DFT results

amorphous HfO2 on amorphous Al2O3, Al atom (bonded to 3 O at 1.81 to 1.86 Å and 1 Hf at 2.99 Å; 1.6 Å from the defect's centre; 0.2 Å into the amorphous HfO2 from the interface) at an O vacancy (charge -1; spin moment 1 μB; 1.7 Å into the amorphous HfO2 from the interface) in a stack by PBEsol ΔSCF on HSE06 geometries (remark: atoms' shifts narrowly missed their lab check; one small model of the interface; includes a wider rearrangement of the stack; the frozen core made Al's shifts 12% off in test molecules; the band offset between the layers probably has the wrong sign) => initial-state Al 2p CLS vs. the mean line of the defect-free a-Al₂O₃ interior -0.19 eV, screening contribution to the Al 2p binding-energy shift with respect to the average inside the a-Al₂O₃ without the defect -0.97 eV